Calculated properties

Crystal & System & Method & First inflection of the N K edge with a whole hole [eV] & First peak of the N K edge with a whole hole [eV] & Cross-section at the first peak of the N K edge with a whole hole [Mb] & Tallest peak of the N K edge with a whole hole [eV] \\
\hline
chalcopyrite-type CuPN$_{2}$ & element: N, hole: whole & r2SCAN, with a whole hole & 401.4 & 402.2 & 2.520 & 402.2 \\